Simulation summary

| Formula | Symmetry | Theory | Net magnetic moment [μB per atom] |
|---|---|---|---|
| CaNaHO | Cm | r2SCAN+rVV10 | 0.00 |